Simulation summary

Within MACE-MPA-0 (machine-learned potential), a Fe₅CoNi₄(1 1 0) slab (P2/m, monoclinic) (film thickness 8.5 Å) is found to have a surface energy per unit area of 2.57 J/m^2. an AlGaO₃(0001) slab (R3̄, rhombohedral) (film thickness 4.4 Å) was studied in DFT (PBEsol), where its surface energy per unit area equals 1.21 J/m^2. a chalcopyrite copper gallium selenide(1 1 0) slab (film thickness 7.9 Å) was studied in PET-OMat-S (machine-learned potential), where its surface energy per unit area equals 0.33 J/m^2. an ordered Si₁.₅Ge₀.₅C(0 1 0) slab (Cc, monoclinic) (film thickness 10.1 Å) was studied in PBE+D3(BJ) (remark: doubtful: it includes the strain energy of another functional's geometry), where its surface energy per unit area equals 1.68 J/m^2. The (11-20) surface of Co2NiSi6 (P-3m1) (7.5 Å film) was studied in r2SCAN+rVV10, where its surface energy per unit area equals 2.06 J/m^2. a Pt₂Si₃(0001) slab (P6₃/mmc, hexagonal) (film thickness 12.1 Å) was studied in DFT (PBE), where its surface energy per unit area equals 1.10 J/m^2. an Al₂CS(112̄0) slab (R3m, rhombohedral) (film thickness 6.9 Å) was studied in r2SCAN meta-GGA (remark: doubtful: it includes the strain energy of another functional's geometry), where its surface energy per unit area equals 1.33 J/m^2. a Rh₃Te₂(1 0 0) slab (Cmcm, orthorhombic) (film thickness 7.4 Å) was studied in PET-OMat-S (machine-learned potential), where its surface energy per unit area equals 0.76 J/m^2. a MnP-type PdSn(0 1 0) slab (film thickness 6.0 Å) was studied in DFT-LDA (remark: doubtful: it includes the strain energy of another functional's geometry), where its surface energy per unit area equals 1.36 J/m^2. a PbSnO₂(112̄0) slab (R3m, rhombohedral) (film thickness 3.8 Å) was studied in DFT-LDA, where its surface energy per unit area equals 0.02 J/m^2. an AgAl(0 0 1) slab (I4₁/amd, tetragonal) (film thickness 10.5 Å) was studied in WC (remark: doubtful: it includes the strain energy of another functional's geometry), where its surface energy per unit area equals 1.14 J/m^2. The (010) surface of SnGeTe2 (Cm) (8.6 Å film) was studied in r2SCAN meta-GGA (remark: doubtful: it includes the strain energy of another functional's geometry), where its surface energy per unit area equals 0.20 J/m^2. The (001) surface of MnP-type PtGe (Pnma) (9.1 Å film) was studied in r2SCAN+rVV10 (remark: doubtful: it includes the strain energy of another functional's geometry), where its surface energy per unit area equals 1.49 J/m^2. Within PET-OMAD-S (machine-learned potential), the (11-20) surface of InGaAsBi (R3m) (11.0 Å film) is found to have a surface energy per unit area of 0.42 J/m^2. Within DFT (PBEsol), an ordered Hg₀.₂₅Zn₀.₇₅S(112̄0) slab (P3m1, trigonal) (film thickness 5.8 Å) is found to have a surface energy per unit area of 0.38 J/m^2. Within DFT (PBEsol), a KPtS₆I(112̄0) slab (P312, trigonal) (film thickness 9.2 Å) is found to have a surface energy per unit area of 0.14 J/m^2.